DFT results

r2SCAN gives a magnesium-on-hafnium substitution (Mg_Hf) in hafnon (HfSiO₄) an unpaired-electron count n_unp at a net charge of 0 of 0.0, an unpaired-electron count n_unp at a net charge of -1 of 1 and an unpaired-electron count n_unp at a net charge of -2 of 0.0.

HSE06 on r2SCAN geometries (VASP) predicts that substitutional Cd solute on the Ga site at a coherent (111) twin boundary in gallium phosphide GaP (F4̄3m, No. 216) (a rotation twin, charge -1) (remark: not checked against measurements; uncertain by about 0.005 eV from the potential step across the fault) has a dopant segregation energy at the site closest to the fault plane, taken from the side of the polar fault with the lower dopant energy, negative values meaning segregation is favored of -0.029 eV.

a collision-limit estimate on ωB97M-V//PBE0-D3(BJ) predicts that the gas-phase reaction BMe2(NCO) → BMe2 + NCO (remark: not checked against measurements) has an upper-bound log10 k(p→∞) at 200 °C, with k in s⁻¹ of -44.4, an upper-bound log10 k(p→∞) at 300 °C, with k in s⁻¹ of -33.3 and an upper-bound log10 k(p→∞) at 400 °C, with k in s⁻¹ of -25.5.

r2SCAN+rVV10 predicts that H2 adsorbed on amorphous TiO2 with 4.1 OH per nm², carrying the product of O-H* + MoF6 → O-MoF5* + HF (with that O pulled off the surface in the product's settled form) (1.46 nm² cell) (remark: not checked against measurements; one patch of a glass that a learned potential made; the precursor's own reaction is doubtful; the reference surface relaxed to a lower form) has a molecular E_ads, negative for exothermic adsorption of -0.03 eV.

DD-r2SCAN + one-dimensional multiphonon theory with HSE06 coupling predicts that Y on Si's site in beta-Si3N4 (P63/m) (net spin 1 μB at charge 0 and 0 μB at charge -1) (remark: from an extrapolated curve; near or past the s-wave limit, so it only shows fast capture; such values missed their lab check badly, and real capture can be far faster) has a direct multiphonon hole capture cross-section at 300 K, charge state -1 of 3.5e-14 cm².

HSE06 on r2SCAN geometries gives an In atom (with a share of the trapped electrons; neighbours O at 2.21, 2.25, 2.30, 2.39 and 2.42 Å; nearest metal In at 2.87 Å; 2.76 Å from the defect) at interstitial H (charge -1; as a hydroxyl; nearest metals Ga at 2.3 Å, Zn at 2.6 Å, In at 2.8 Å, In at 2.8 Å and Zn at 2.9 Å) in a-InGaZnO₄ (low density, 5.53 g/cc) (remark: such values missed their lab check, which had only other elements; a learned potential made the glass; it may ionize in a larger cell; metals trap two of the electrons, and in HSE06 such forms are almost never as stable as charge +1; includes a lasting rearrangement of the glass) a ¹¹⁵In quadrupolar coupling constant C_Q of -225 MHz and an EFG asymmetry parameter η of 0.39.

r2SCAN+rVV10 predicts that MoO2Cl2 adsorbed on a full inhibitor layer of butylphosphonic acid (bound by BuPO3H2 + OH* → PC4H10O3* + H2O; 3.3 per nm²), less one molecule per cell, on a-HfO₂ slab with 6.7 surface OH per nm² (1.19 nm² cell) (remark: not checked against measurements; one patch of a glass that a learned potential made) has a molecular E_ads, negative for exothermic adsorption of -1.10 eV.

LAK on r2SCAN geometries gives an O atom (bonded to 3 In and 1 Zn; 3.43 Å from the defect) at interstitial H (charge -1; as a hydroxyl; nearest metals Ga at 2.4 Å, Zn at 2.5 Å, Ga at 2.8 Å, Ga at 2.9 Å and In at 3.0 Å) in In-Ga-Zn oxide (amorphous, 4:2:3 metal atomic ratio) (remark: such values missed their lab check; a learned potential made the glass; it may ionize in a larger cell; metals trap two of the electrons, and in HSE06 such forms are almost never as stable as charge +1; includes a lasting rearrangement of the glass) a NQCC C_Q for ¹⁷O of 1.89 MHz.

rev-vdW-DF2 predicts that Rh(EtCp) adsorbed on Rh(111) precovered with 3.0 I per nm² (1.01 nm² cell) has a total net Bader charge summed over the adsorbate atoms of 0.22 e, a ΔΦ_ads of -0.51 eV and a top harmonic vibrational frequency of the adsorbed species of 3148 cm⁻¹.

LDA on r2SCAN+rVV10 geometries predicts that a free-standing Hf₀.₅Zr₀.₅O₂ slab (parent phase: tetragonal P42/nmc, orientation: (101), cation layers: 5) (indexed on a 3.6 × 3.6 × 5.2 Å cell, Hf and Zr in alternate planes, with 4 HF taken up on each face per 45 Å² cell) (remark: not checked against measurements; it may have no barrier to the lower form; sensitive to the arrangement of H; only metastable) has an abs(E_vac(top face) − E_vac(bottom face)) of 0.03 eV.

r2SCAN+rVV10 gives the reaction O-H* + MoCl5 → O-MoCl4* + HCl on methylated a-SiO₂ slab modeling SiOCH, bearing 2.8 Si-CH₃ groups and 1.4 OH groups per nm² (1.45 nm² cell) (remark: one patch of a glass that a learned potential made; the slab may have a lower form) an atoms-in-molecules (AIM) charge of the reacting H atom at the transition state of 0.52 e, an atoms-in-molecules (AIM) charge of the reacting Mo atom at the transition state of 2.20 e and an atoms-in-molecules (AIM) charge of the reacting Cl atom at the transition state of -0.49 e.

r2SCAN gives an In atom (with a share of the trapped electrons; neighbours O at 2.08, 2.15, 2.24, 2.41 and 2.48 Å; nearest metal Ga at 2.58 Å; 1.77 Å from the defect) at an O vacancy holding one H (charge -1; as H on metal; the missing O was bonded to 1 In and 3 Zn; nearest metals Ga at 1.5 Å, In at 1.8 Å, Zn at 2.5 Å, Zn at 2.6 Å and Zn at 3.3 Å) in amorphous In-Ga-Zn oxide (In:Ga:Zn = 1:1:4) (remark: a learned potential made the glass; metals trap two of the electrons, and in HSE06 such forms are almost never as stable as charge +1) an additional s electron count in the atom's sphere compared with its defect-free value of 0.09.

LAK on r2SCAN geometries predicts that an O atom (bonded to 1 In and 2 Ga; 2.03 Å from the defect) at interstitial H (charge +1; as a hydroxyl; nearest metals Ga at 2.4 Å, Zn at 2.6 Å, In at 2.7 Å, Ga at 2.8 Å and In at 2.9 Å) in In-Ga-Zn oxide (amorphous, 2:2:1 metal atomic ratio) (remark: such values missed their lab check; a learned potential made the glass) has a NQCC C_Q for ¹⁷O of -4.65 MHz.

HISS predicts that a dangling bond on a twofold-coordinated N atom (two Si neighbors) close to the SiO₂/Si₃N₄ interface (6.0 Å into the amorphous Si3N4 from interface 2) (remark: one site in one model; the same calculation in HSE06 missed its lab check) has an effective correlation energy U_eff at charge state 0 of 1.40 eV.

r2SCAN predicts that Te-doped Ge (Fd-3m, 3.12 at.% substitutional Te, 1.4×10²¹ cm⁻³) (periodic array of neutral dopants, at the undoped r2SCAN lattice, no spin-orbit coupling, conduction band edge taken at L) (remark: the same calculation in HSE06 missed its lab check) has an absorption-edge blueshift of the pristine host in the rigid-band approximation (RBA) at equivalent electron doping of 0.803 eV, an optical effective mass m*_opt from rigidly filling the undoped host's conduction band with as many electrons of 0.248 m0 and an unscreened free-carrier plasma energy from rigid filling of the undoped host's conduction bands to the same electron concentration of 3.90 eV.

PW6B95-D3(BJ)//ωB97X-D3(BJ) predicts that the reactant complex of the gas-phase reaction MoO2Br2 + Si(OH)(OSiH3)3 → MoO2(OSi(OSiH3)3)Br + HBr (singlet; second reactant: a molecular model of a lone silanol; surface modeled: silica) (remark: not checked against measurements) has a ΔH_298 with respect to the isolated reactants of -52.7 kJ/mol.

rev-vdW-DF2//r2SCAN+rVV10 predicts that the removal of one surface atom as AlF3(g) on AlN(10-10), with one F on each top Al and one H on each top N, after adsorbing 6.5 HF per nm² (0.93 nm² cell) (remark: not checked against measurements; a rebuilt layer, which a real surface needn't reach; an upper bound) has an E_removal (easiest site found, any ligands from the surface) of 2.90 eV.

HSE06 on r2SCAN geometries predicts that a Zn atom (bonded to 4 O; 3.87 Å from the defect) at an O vacancy holding two H (charge 0; as two H on metals; the missing O was bonded to 2 In and 1 Zn; nearest metals In at 2.1 Å, In at 2.1 Å, Zn at 2.2 Å, In at 3.2 Å and Zn at 3.2 Å) in In-Ga-Zn oxide (amorphous, 5:1:3 metal atomic ratio) (remark: such values missed their lab check; a learned potential made the glass) has a ⁶⁷Zn quadrupolar coupling constant C_Q of -31.6 MHz.

B3LYP-D4/C-PCM with no outer waters predicts that the aqueous species SnF₂(OH)₃(H₂O)⁻ (octahedral, singlet) has a distance from the most positive H to its bonded O atom of 0.973 Å, a zero-point vibrational energy of 173.9 kJ/mol and a coordination number of the Sn center of 6.

r2SCAN+rVV10 predicts that wurtzite GaN co-doped with Mg (8.33% of cation sites) and Zr (8.33% of cation sites) ((0001) film at +2% biaxial strain, one quasi-random Ga40Mg4Zr4N48 cell) (remark: this method missed its lab check) has an ε_∞ perpendicular to c of 5.74 and an ε_∞,∥ of 5.81.

PBE0-D3(BJ)//ωB97X-D3(BJ) gives the gas-phase abstraction Rh(EtCp)(chd) + H → Rh(cyclo[C(CH2CH2)CHCHCHCH])(chd) + H2 (chd: 1,3-cyclohexadiene) (remark: the same calculation in ωB97M-V missed its lab check on activation energies) an activation enthalpy ΔH‡ at 298 K for the doublet pathway from isolated reactants of 25.5 kJ/mol.

PBE0-D3(BJ)//ωB97X-D3(BJ) predicts that the gas-phase dissociative electron attachment e⁻ + Mo(OMe) → Mo + OCH3⁻ (remark: not checked against measurements) has a minimum energy thermochemically required for the reaction at 0 K of 1.50 eV.

r2SCAN+rVV10 predicts that wurtzite GaN with Sc on 50% of the cation sites ((0001) film at +1% biaxial strain, one quasi-random Ga24Sc24N48 cell, uniform polarization reversal through the layered hexagonal structure) (remark: not checked against measurements) has an activation barrier for ferroelectric switching of 127.1 meV per formula unit and an energy difference between the reversed and initial states at fixed dopant positions of 2.1 meV per formula unit.

LC-ωPBE-D3(BJ)/SMD//B3LYP-D4 predicts that the aqueous cleavage of the Si-N bond of Si(NHSiH3)2F-NHSiH3 (a cluster model of silicon nitride) by H2PO4⁻ (3 further explicit waters, etchant at 1 mol/L, associative path) (remark: this method missed its lab check; the change with temperature is unreliable; ωB97M-V's Si-N barriers are far below those from measured etch rates) has a log₁₀(k_TST/s⁻¹) per bond (80 °C, [etchant] = 1 M) of 5.6 and a log₁₀(k_TST/s⁻¹) per bond (160 °C, [etchant] = 1 M) of 5.0.